First-principles data

When the gas-phase dissociation AlCl2(dmp) → AlCl2 + dmp (dmp: 3-dimethylaminopropyl) is calculated with ωB97M-V//ωB97X-D3(BJ) (remark: not checked against measurements), the bond dissociation energy at 0 K is 4.86 eV. We ran DFT-r2SCAN on a Zn atom (neighbours O at 1.88, 2.02, 2.04 and 2.13 Å; H at 1.70 Å; nearest metal Zn at 2.71 Å; 1.7 Å from the defect) at interstitial H (charge 0; as H on metal; nearest metals Zn at 1.7 Å, Zn at 1.7 Å, Zn at 2.6 Å, Zn at 2.7 Å and Zn at 3.0 Å) in amorphous InGaZnO4 quenched at 270 K/ps (remark: a learned potential made the glass; this form is never the stable one in HSE06) and found that its net s spin on the atom (in its PAW sphere) is -0.005 electrons, its net p spin on the atom (in its PAW sphere) is -0.003 electrons and its net d spin on the atom (in its PAW sphere) is 0.072 electrons. We ran DFT-PBEsol on S at the Σ13 (431)[-111] symmetric tilt grain boundary in fcc Cu (one solute atom per 0.98 nm²) (remark: only its sign in r2SCAN was checked against measurements) and found that its Rice-Wang change in the work of separation per solute atom (negative if embrittling) (solute left where the cleavage finds it) is -1.37 eV. We ran optB88-vdW//rev-vdW-DF2 on the reaction 1.321 NbSi2(s) + NbBr5(g) → 0.4643 Nb5Si3(s) + 5/4 SiBr4(g) (remark: this method missed its lab check, putting depositions too far uphill) and found that its electronic reaction energy is -0.18 eV, its reaction free energy with each gas at 1 bar (200 °C) is -0.30 eV, its reaction free energy with each gas at 1 bar (300 °C) is -0.32 eV and its reaction free energy with each gas at 1 bar (400 °C) is -0.34 eV. When the fragmentation of surface-bound MoO(NH2)Cl3 into surface-bound MoOCl3 and NH2 on the (001) face of beta-Mo2N terminated by molybdenum and nitrogen is calculated with harmonic transition-state theory on optB88-vdW//rev-vdW-DF2 (remark: the same calculation in rev-vdW-DF2 missed its lab check on barriers), the log10 of the forward rate constant in s⁻¹ (200 °C) is 4.4, the log10 of the forward rate constant in s⁻¹ (300 °C) is 5.9, the log10 of the forward rate constant in s⁻¹ (400 °C) is 7.0 and the log10 of the backward rate constant in s⁻¹ (300 °C, per site at unit coverages) is 4.0. When HfO2 with the monoclinic P21/c structure, Cd acceptors on 3.12% of the cation sublattice, O-site vacancies (1.56%) providing charge compensation (zero pressure, one Hf31CdO63 SQS) is calculated with DFT (LDA) (remark: not checked against measurements), the mean optical permittivity is 4.95. We ran B2GP-PLYP-D3(BJ)//ωB97X-D3(BJ) on the NbCl5⁻ + CO⁺ ion-pair channel of gas-phase NbCl5(CO) under electron impact (remark: not checked against measurements) and found that its thermochemical threshold energy at 0 K is 11.33 eV. When the reaction NH2* + H2O2 → OOH* + NH3 (surface group's replacement) on amorphous Si2N2O with 1.7 NH2, 3.4 OH and 3.4 NH per nm² (1.18 nm² cell) is calculated with r2SCAN+rVV10 (remark: not checked against measurements; its edge-sharing tetrahedra may be unusually reactive; one patch of a glass that a learned potential made), the reaction energy (from the separated reactants to the separated products) is -0.48 eV, the reaction energy (from the separated reactants to the adsorbed products, before desorption) is -0.91 eV and the desorption energy of the gaseous product is 0.43 eV. We ran optB88-vdW//r2SCAN+rVV10 on the reaction Ru(chd)(CO)3 → Ru(chd)(CO)2* + CO* (Ru(chd)(CO)3 = tricarbonyl(1,3-cyclohexadiene)ruthenium) at a full inhibitor layer of butanal (bound by butanal → C4H7O* + ½ H2; 3.8 per nm²), less one molecule per cell, on bare Ru(0001) (1.57 nm² cell) (remark: not checked against measurements; the inhibitors move aside, over an unknown barrier) and found that its reaction energy (from the separated reactants to the adsorbed products) is -2.75 eV. When a Sn atom (bonded to 4 F, and to 2 O of the surface) of intact adsorbed SnF4 on α-cristobalite SiO2(101) surface with 4.9 single silanol groups per nm² (surface coverage 0.61 nm⁻²) is calculated with r2SCAN+rVV10, the shortest bond length Sn-F is 1.91 Å, the longest bond length Sn-F is 1.94 Å, the shortest bond length Sn-O (to the surface) is 2.24 Å, the longest bond length Sn-O (to the surface) is 2.29 Å and the height above the adsorbate-free surface's top heavy atom is 1.3 Å. When interstitial V in amorphous SiO2 (charge state +1, E_F at midgap, averaged over the lowest-energy site of each cell) is calculated with HSE06 on r2SCAN geometries (remark: not checked against measurements; a learned potential made the glass), the solution energy (against a free V atom) is -2.70 eV. We ran PBEsol on r2SCAN+rVV10 geometries on Ga-substituted rutile TiO2 (8-f.u. supercell, 2 Ga_Ti, 1 oxygen vacancy) (lowest-energy config. found, (110) film strained to match MoO2, s.g. P1, ideal rutile axes a ≤ b) (remark: not checked against measurements; for one orientation of the dopants) and found that its mean Born effective charge of Ga along a is 3.09 e, its mean Born effective charge of Ga along b is 3.13 e, its mean Born effective charge of Ga along c is 3.85 e, its mean Born effective charge of Ti along a is 5.11 e, its mean Born effective charge of Ti along b is 5.11 e and its mean Born effective charge of Ti along c is 6.32 e. We ran ωB97M-V//ωB97X-D3(BJ) on the gas-phase dissociation BCl3(thf)⁺ → BCl3 + THF⁺ (thf: tetrahydrofuran) (remark: not checked against measurements) and found that its dissociation energy at 0 K is 0.38 eV. When RuSb in Pnma, orthorhombic is calculated with PBEsol + Boltzmann transport (remark: the same calculation in r2SCAN missed its lab check; the mean free path is too short for Boltzmann transport to be reliable), the electron mean free path at 295 K, as ρλ over the phonon-limited resistivity (along a) is 1.48 nm, the electron mean free path at 295 K, as ρλ over the phonon-limited resistivity (along b) is 2.45 nm, the electron mean free path at 295 K, as ρλ over the phonon-limited resistivity (along c) is 1.75 nm, the current-weighted electron mean free path at 295 K (along a) is 1.81 nm, the current-weighted electron mean free path at 295 K (along b) is 2.90 nm and the current-weighted electron mean free path at 295 K (along c) is 2.08 nm. When a substitutional Cl dopant (Cl_Si) in c-Si (most stable configuration of each charge state) is calculated with DD-r2SCAN (remark: the spin is unsure), the lowest principal value of the elastic dipole (positive if it expands the crystal) (charge +1, Fermi level at the valence band top) is 2.7 eV, the middle principal value of the elastic dipole (positive if it expands the crystal) (charge +1, Fermi level at the valence band top) is 7.5 eV and the highest principal value of the elastic dipole (positive if it expands the crystal) (charge +1, Fermi level at the valence band top) is 10.0 eV. When perovskite-phase BaTiO3 ((001) film at +2% biaxial strain, space group Amm2, pseudocubic axes a ≤ b, single domain at 0 K and fixed strain) is calculated with DFT-PBEsol (remark: the same calculation in r2SCAN+rVV10 missed its lab check; the cell is polar, so this may be a frozen ferroelectric's response), the mean static permittivity is 65.8, the static permittivity normal to the film is 137, the static permittivity along a is 30.1, the static permittivity along b is 30.2 and the static permittivity along c is 137. When one CH4 molecule in hydrogenated amorphous silicon nitride (SiN:H) with 20% H (modelled as Si44N62H26) (at one cell's lowest site, centred 3.08 Å from the nearest atom of the undisturbed glass, closest contact H to H 2.53 Å, at rest) is calculated with r2SCAN+rVV10 (remark: the glass is a bond-switching model), the Bader charge of the molecule is -0.01 e, the longest bond length in the molecule is 1.094 Å, the largest displacement of an atom of the glass is 0.03 Å and the strain energy of the glass is 0.00 eV. We ran PBEsol + Landauer transport on the fcc Rh(111) / one sheet of h-BN / fcc Rh(111) junction (listed from the bottom up, matched at 13:16:13 surface cells, strained by up to 1.8%, each crystal's close-packed rows turned from the last one's by 14° then 14°, the two leads aligned, taking the sheet's zigzag rows) (remark: the same calculation in r2SCAN missed its lab check on sharp joins of pure metals; an idealized interface; a layer is distorted or partly rebuilt) and found that its specific resistance is 1.74 fΩ m², its mean electron reflection probability is 79.0 % and its Landauer conductance per area is 0.4532 ×10¹⁵ S/m². When a neutral Sb atom on Si's site in hydrogen-covered Si(001) (2×1 reconstruction, lateral strain −1.5%) (cell area 2.29 nm²) is calculated with HSE06-D3(BJ)//r2SCAN+rVV10 (remark: its k-points omit Γ, so the gap may be too wide), the calculated gap of the thin slab with its surface states (with Sb in the top atomic layer, without that site's H) is 1.71 eV, the highest occupied level of the slab (with Sb in the top atomic layer, without that site's H, relative to vacuum) is -5.25 eV and the lowest unoccupied level of the slab (with Sb in the top atomic layer, without that site's H, relative to vacuum) is -3.54 eV. When Si(OEt)4 adsorbed on hydroxylated monoclinic HfO2(-111), with 2.3 terminal OH, 2.3 bridging OH and 2.3 H2O per nm² (molecular adsorption, coverage 0.76 nm⁻²) is calculated with r2SCAN+rVV10, the net Bader charge on the adsorbate is 0.05 e and the vacuum level shift on adsorption is -0.77 eV. We ran r2SCAN+rVV10 on a shorted FeCAP made of (111)-oriented Pca21 Hf0.5Zr0.5O2 and Ru(0001) electrodes (6 cation planes thick, ordered alloy, hcp Ru strained to fit the film, abrupt single-domain model, polarization counted from cubic fluorite, with Al in place of all the outermost cations and 1/2 O removed for each outermost cation at its top interface, polarized away from the top interface, at the interface that the polarization points away from) (remark: not checked against measurements; the film reconstructed here) and found that its distance from the film's outermost cations to the electrode's first plane is 2.71 Å, its buckling of the electrode's first plane is 0.16 Å, its Bader charge of the nearer half of the electrode is 0.74 e/nm², its mean Bader charge of the film's outermost O is -1.47 e and its greatest height of the film's O beyond its outermost cations is 0.81 Å. When an isolated neutral Cr–Zn atom pair (energetically lowest electronic state obtained) is calculated with scalar-relativistic r2SCAN, the highest occupied orbital energy (0.25 Å apart) is -5.26 eV, the highest occupied orbital energy (0.3 Å apart) is -5.01 eV, the highest occupied orbital energy (0.35 Å apart) is -4.98 eV, the highest occupied orbital energy (0.4 Å apart) is -6.47 eV, the highest occupied orbital energy (0.45 Å apart) is -5.17 eV and the highest occupied orbital energy (0.5 Å apart) is -4.04 eV. When an O atom (bonded to 1 In and 2 Ga; 2.79 Å from the defect) at interstitial H (charge -1; as a hydroxyl; nearest metals Ga at 2.3 Å, In at 2.5 Å, Ga at 2.6 Å, In at 2.8 Å and Ga at 2.9 Å) in amorphous In-Ga-Zn oxide (In:Ga:Zn = 1:2:1) is calculated with HSE06 on r2SCAN geometries (remark: such values missed their lab check; a learned potential made the glass; it may ionize in a larger cell; metals trap two of the electrons, and in HSE06 such forms are almost never as stable as charge +1; includes a lasting rearrangement of the glass), the quadrupole coupling C_Q of ¹⁷O is 5.94 MHz. When a regular Si-O bond near the interface of monoclinic HfO2(001) on amorphous SiO2 (0.6 Å into the amorphous SiO2 from interface 1, total charge 0, reaction: Si-O + H2 → Si-H + H-O) is calculated with DFT-HSE06 (remark: one path at one site in one model; the bonds that change differ from those named; may include a change elsewhere in the stack; more than one step, with one saddle converged; not checked against measurements), the forward barrier is 2.29 eV and the reverse barrier is 1.26 eV. We ran PBE0-D3(BJ) on the gas-phase reaction Mn(MeCp)(CO)3 + H2O → Mn(OH)(CO)3 + MeCpH (remark: not checked against measurements) and found that its reaction enthalpy at 298 K is 202.9 kJ/mol and its reaction entropy at 298 K and 1 bar is 61 J/(mol K). We ran HSE06 on r2SCAN geometries on an O atom (bonded to 1 In and 2 Zn; 3.97 Å from the defect) at interstitial H (charge -1; as H on metal; nearest metals Ga at 1.7 Å, Zn at 2.0 Å, Zn at 2.4 Å, Zn at 2.8 Å and Zn at 3.2 Å) in amorphous indium gallium zinc oxide with an atomic ratio of In:Ga:Zn = 2:1:3 (remark: such values missed their lab check; a learned potential made the glass; usually not the lowest form at this charge) and found that its quadrupole coupling C_Q of ¹⁷O is 5.67 MHz. When the reaction Sc(Me-amd)* → Sc* + Me-amd* on Al/Sc-terminated Al3Sc(111) (Me-amd: N,N'-dimethylacetamidinate) is calculated with rev-vdW-DF2 (remark: this method missed its lab check), the activation barrier from the adsorbed reactant is 1.77 eV. We ran rev-vdW-DF2 on the (101) face of MoSi2 in I4/mmm, tetragonal (outer planes as cut: Mo/Si/Si/Mo at depths of 0.0/1.0/2.0/3.0 Å, axes: 3.2 × 3.2 × 7.9 Å) (remark: not checked against measurements) and found that its work function is 3.90 eV. Experimentally, MoSi2 (I4/mmm) has a work function of 4.73 eV. When the cyclo[C(CHCH3)CHCHCHCH] surface species on rhodium (111) is calculated with rev-vdW-DF2, the shortest bond from adsorbate C to surface Rh is 2.10 Å and the longest C-C bond length within the adsorbate is 1.51 Å. When an In atom (bonded to 4 O at 2.02 to 2.08 Å) in amorphous indium gallium zinc oxide with an atomic ratio of In:Ga:Zn = 1:3:2 (defect-free, melt-quenched sample 7) is calculated with DFT-r2SCAN (remark: such values missed their lab check, which had only other elements; a learned potential made the glass), the quadrupole coupling C_Q of ¹¹⁵In is 106 MHz and the field-gradient asymmetry η is 0.62. When a Zn atom (neighbours O at 1.98, 1.99, 2.12, 2.12 and 2.27 Å; nearest metal Zn at 2.85 Å; 2.8 Å from the defect) at interstitial H (charge 0; as H on metal; nearest metals Zn at 1.7 Å, Ga at 1.9 Å, Ga at 2.6 Å, Zn at 2.8 Å and Ga at 3.4 Å) in amorphous Ga-Zn oxide (Ga:Zn = 2:1) is calculated with DFT-r2SCAN (remark: a learned potential made the glass; the structure isn't a minimum in HSE06; the isotropic part lacks core polarization; this form is never the stable one in HSE06), the isotropic ⁶⁷Zn hyperfine coupling is -5.6 MHz, the principal ⁶⁷Zn hyperfine value (smallest in size) is -5.4 MHz, the principal ⁶⁷Zn hyperfine value (middle in size) is -5.6 MHz and the principal ⁶⁷Zn hyperfine value (largest in size) is -5.9 MHz. We ran ωB97X-D3(BJ) on gaseous Mo(NHSiH2NHSiH2F)F5 and found that its dipole moment is 2.92 D.